Computed values

According to DFT-PBEsol, CrAu5 (space group Cmmm, No. 65) (-3.6% uniaxial strain along [010]) has a magnetic moment per atom of 0.69 Bohr magnetons per atom. According to hybrid DFT (HSE06), Mg2CoO3 (space group Immm) (remark: not the ground state; doubtful: a reported test of magnetic order or of stability may not show what is said of it) has a magnetic moment per atom of 0.00 Bohr magnetons per atom. At the AM05 level, MnHfSb2 (space group P-3m1, No. 164) shows a magnetic moment per atom of 0.97 Bohr magnetons per atom. At the DFT (r2SCAN) level, CsCl-type uranium arsenide shows a magnetic moment per atom of 1.49 Bohr magnetons per atom. At the hybrid DFT (HSE06) level, MnCo4Te6 (space group R-3, No. 148) (-2% biaxial strain in the (0001) plane) (remark: not the ground state) shows a magnetic moment per atom of 0.68 Bohr magnetons per atom. According to v2-sregTM, TiMnCo6 (space group P4/mmm) (+0.5% biaxial strain in the (001) plane) has a magnetic moment per atom of 0.76 Bohr magnetons per atom. At the AM05 level, W2Fe3Si (space group P63/mmc, No. 194) (spins up-up-down) shows a magnetic moment per atom of 0.14 Bohr magnetons per atom. At the DFT-PBEsol level, BaVAs2O8 (space group C2/m, No. 12) (+1% biaxial strain in the (001) plane) shows a magnetic moment per atom of 0.08 Bohr magnetons per atom.